DFT results

cubic K₂HfTaO₆ (Fm-3m, cubic), Y_K, 1 in 8; AM05 (remark: doubtful: it includes the strain energy of another functional's geometry); substitution energy: -7.09 eV
orthorhombic K₂Pd₃Te₄ (Fmmm, orthorhombic); r²SCAN; directionally averaged hole effective mass (harmonic mean): 0.624 m_0